First-principles data

r²SCAN+rVV10 run on HoInCl₆(110) (F222, #22) finished: CO adsorption energy E_ads from the exchange-correlation functional used in this trial = -0.71 eV
r²SCAN+rVV10 run on HoYCl₆(101) (F222, #22) finished: CO adsorption energy E_ads from the exchange-correlation functional used in this trial = -0.52 eV
DFT-r2SCAN run on PbZrF6 (Cmme), (110) surface finished: CO adsorption energy E_ads from the exchange-correlation functional used in this trial = -0.23 eV
r²SCAN+rVV10 run on Na₃HoCl₆(001) (P2₁/c, #14) finished: CO adsorption energy E_ads from the exchange-correlation functional used in this trial = -0.29 eV